Q: What does DFT (PBEsol) give for MgCd2Se3 (Immm, no. 71)?
A: The ΔE_f is -0.71 eV/atom.

Task: estimate the PET-OMat-S (machine-learned potential) result for MoPt5Cu4 (P4/mmm).
Answer: ΔE_f -0.19 eV/atom

Q: What does WC give for WMn2 (Fd-3m) (remark: doubtful: it includes the strain energy of another functional's geometry)?
A: The ΔE_f is -0.11 eV/atom.

Q: What does RPA@r2SCAN give for W4NbTa (C2/m, no. 12)?
A: The ΔE_f is -0.07 eV/atom.

Q: What does r2SCAN+rVV10 give for ZnCdTe2 (Pna2_1, no. 33) (remark: doubtful: it includes the strain energy of another functional's geometry)?
A: The ΔE_f is -0.51 eV/atom.

Q: What does revTPSS give for MgBeHg4S6 (Cm) (remark: doubtful: it includes the strain energy of another functional's geometry)?
A: The ΔE_f is -0.46 eV/atom.

Q: What does MACE-MPA-0 (machine-learned potential) give for SrInAlSe4 (P4/nbm)?
A: The ΔE_f is -1.14 eV/atom.

Task: estimate the DFT (r2SCAN) result for MoZr2Ge2 (P4/mbm, no. 127).
Answer: ΔE_f -0.75 eV/atom

Q: What does DFT (r2SCAN) give for Ni5Ca (P6/mmm, no. 191) (remark: doubtful: it includes the strain energy of another functional's geometry)?
A: The ΔE_f is -0.08 eV/atom.

Q: What does SevenNet-0 (machine-learned potential) give for FeAu8 (I4/mmm)?
A: The ΔE_f is 0.07 eV/atom.

Task: estimate the DFT (PBEsol) result for CuScS2O8 (C2/m, no. 12).
Answer: ΔE_f -1.82 eV/atom

Q: What does DFT (r2SCAN) give for IrMnTiGe (F-43m, no. 216)?
A: The ΔE_f is -0.52 eV/atom.